{"compound": "BaCa2Sn", "space_group": "Cmcm", "system": "(110) surface, 9.5 Å film", "method": "r2SCAN+SOC", "average DOS within approximately ±0.2 eV of the Fermi level [states/eV per atom]": 0.811}
{"compound": "Pd4P(001) surface", "space_group": "#88", "system": "film 11.1 angstroms in thickness", "method": "mBEEF", "average DOS within approximately ±0.2 eV of the Fermi level [states/eV per atom]": 0.439}
{"compound": "ScPt2Zn(11-20) surface", "space_group": "#194", "system": "film 10.6 angstroms in thickness", "method": "DFT (r2SCAN)", "average DOS within approximately ±0.2 eV of the Fermi level [states/eV per atom]": 0.451}
{"compound": "Zn2In3(100) surface", "space_group": "#127", "system": "film 10.8 angstroms in thickness", "method": "DFT (LDA)", "remark": "doubtful", "average DOS within approximately ±0.2 eV of the Fermi level [states/eV per atom]": 0.414}
{"compound": "Zr2MnRh", "system": "(110) slab, approx. thickness 11 Å, Ni instead of the outermost Mn", "method": "EV93", "average DOS within approximately ±0.2 eV of the Fermi level [states/eV per atom]": 0.558}
{"compound": "U2N3", "space_group": "P-3m1", "system": "(0001) surface, 11.3 Å film", "method": "MS1", "average DOS within approximately ±0.2 eV of the Fermi level [states/eV per atom]": 0.822, "spin polarization P close to the Fermi level [%]": 99.48, "max. atomic spin moment m_s [μ_B]": 1.586}
{"compound": "AuAsTe", "system": "(010) slab, with a thickness of about 8 Å, orientation given in the ordered crystal's own axes", "method": "DFT-PBEsol", "average DOS within approximately ±0.2 eV of the Fermi level [states/eV per atom]": 0.353}
{"compound": "diyttrium carbide electride(11-20) surface", "system": "film 5.3 angstroms in thickness", "method": "hybrid DFT (HSE06)", "average DOS within approximately ±0.2 eV of the Fermi level [states/eV per atom]": 0.674}
{"compound": "PtAu3", "system": "(110) film, about 8 Å thick ({100} on the underlying cubic axes), with Fe for the outermost Au", "method": "DFT (r2SCAN)", "average DOS within approximately ±0.2 eV of the Fermi level [states/eV per atom]": 0.812, "spin polarization P close to the Fermi level [%]": -70.77, "max. atomic spin moment m_s [μ_B]": 3.413}
{"compound": "NbFeNi2(100) surface", "space_group": "#139", "system": "film 3.6 angstroms in thickness", "method": "DFT (r2SCAN)", "average DOS within approximately ±0.2 eV of the Fermi level [states/eV per atom]": 0.888, "spin polarization P close to the Fermi level [%]": 2.66, "max. atomic spin moment m_s [μ_B]": 2.580}
{"compound": "Heusler HfNi2Al", "space_group": "Fm-3m", "system": "(110) surface, 6.4 Å film", "method": "DFT (r2SCAN)", "average DOS within approximately ±0.2 eV of the Fermi level [states/eV per atom]": 0.509}
{"compound": "IrB3(11-20) surface", "space_group": "#187", "system": "film 8.7 angstroms in thickness", "method": "r2SCAN+D3(BJ)+SOC", "average DOS within approximately ±0.2 eV of the Fermi level [states/eV per atom]": 0.376}
{"compound": "Hf5AlPb2", "system": "(101) film, about 7 Å thick, with Bi for the outermost Pb", "method": "hybrid DFT (HSE06)", "average DOS within approximately ±0.2 eV of the Fermi level [states/eV per atom]": 0.596}
{"compound": "AuAg2S2", "space_group": "#139", "method": "vdW-DF-C09", "average DOS within approximately ±0.2 eV of the Fermi level [states/eV per atom]": 0.209}
{"compound": "Hf4SnC2Se", "space_group": "P-6m2", "system": "(11-20) surface, 8.4 Å film", "method": "DFT (r2SCAN)", "average DOS within approximately ±0.2 eV of the Fermi level [states/eV per atom]": 0.412}
{"compound": "BaPt2Al2(101) surface", "space_group": "#139", "system": "film 8.0 angstroms in thickness", "method": "hybrid DFT (HSE06)", "remark": "doubtful", "average DOS within approximately ±0.2 eV of the Fermi level [states/eV per atom]": 0.570}